formula & space group & method & magnetic moment [μ_B/atom] \\
\hline
Ba3Ga2NbO9 & P-3m1 & r²SCAN & 0.1 \\
ScMg4 & I4/mmm & r²SCAN & 0.0 \\
Cr5Ge3C & P6_3/mcm & r²SCAN & 1.0 \\
Li3La2NpS6 & C2/m & r²SCAN & 0.0 \\